Computed values

amorphous InGaZnO4 cooled from the melt at 270 K/ps, O atom (bonded to 2 In, 1 Ga and 1 Zn at 1.94 to 2.23 Å), pristine structure from quench run 3 / DFT (r2SCAN) (remark: such values missed their lab check; a learned potential made the glass) / ¹⁷O quadrupolar coupling constant C_Q: 3.76 MHz / ηQ: 0.45